Crystal & Symmetry & Theory & Remark & Energy of mixing from Ag2CO3 and Ag2SiO3 in the P21/m structure [meV/atom] \\
\hline
Ag$_4$SiCO$_6$ & Pm, no. 6 & r²SCAN+rVV10 & doubtful: it includes the strain energy of another functional's geometry & 2.160 \\